Simulation summary

1. HgV₂TeO₈ (P-4): r2SCAN volume 18 Å³/atom
2. CaBeAsF (P4/nmm): r2SCAN volume 16 Å³/atom